Rh$_{4}$SrKB$_{4}$ (space group P4/mmm)
functional: DFT (PBEsol)
mass per unit volume: 5.81 g/cm³
density of states at the Fermi level: 0.21 per eV per atom